{"compound": "galena (lead sulfide)", "space_group": "Fm-3m, no. 225", "system": "interstitial As", "method": "r²SCAN+rVV10 with HSE06 band edges", "remark": "a lower state may be missing; this method missed its lab check on levels", "ZPL energy for electron capture by the 0 charge state [eV]": 0.49, "Franck-Condon shift d_FC for capture of an electron by a center of charge 0 [eV]": 0.28, "mean phonon energy of the q → q − 1 electron-capture transition with q = 0 [meV]": 18, "classical barrier for nonradiative electron capture in the 0 charge state [eV]": 0.04}
{"compound": "first intermediate in the aqueous cleavage of the Si-H bond of SiF3-H by HF2⁻ with NH4⁺", "system": "3 further explicit waters, etchant at 1 mol/L, its parts already together, associative path; at this point: adduct", "method": "B3LYP-D4/C-PCM", "internuclear distance of the scissile Si–H bond to the leaving group [Å]": 1.472, "silicon–oxygen distance in the new bond [Å]": 1.723, "angle of the new bond relative to the bond to the leaving group [degrees]": 126}